DFT results

SiTeTh (Imm2) was studied in r²SCAN+rVV10, where its ΔEf equals -1.05 eV per atom. CuNi₇Sb₂ (C2/m) was studied in r²SCAN, where its ΔEf equals -0.04 eV per atom. Sb₃SiSr₄Zn₂ (Cm) was studied in GGA-PBEsol, where its ΔEf equals -0.68 eV per atom. Within r²SCAN, Ac₂AuSi (Amm2) is found to have a ΔEf of -0.75 eV per atom. FeNa₃O₄ (I4̄2m) was studied in r²SCAN+U, where its ΔEf equals -1.45 eV per atom. HfNF (P21/m) was studied in r²SCAN, where its ΔEf equals -2.83 eV per atom. Ga₂In₂MgO₇ (P6₃mc) was studied in r²SCAN, where its ΔEf equals -2.13 eV per atom. HNb₈P₈S₈ (Cmmm) (spin-unpolarized) was studied in r²SCAN, where its ΔEf equals -0.80 eV per atom. Within r²SCAN, Lu₂Pt (Pnma) is found to have a ΔEf of -1.05 eV per atom. Within r²SCAN+rVV10, CaCl₄Na₂ (Pbam) is found to have a ΔEf of -2.42 eV per atom. Heusler Rh2CuSn (Fm-3m) was studied in GGA-PBEsol, where its ΔEf equals -0.35 eV per atom. Rb2SeCl6 (Fm-3m) was studied in r²SCAN+rVV10, where its ΔEf equals -1.41 eV per atom.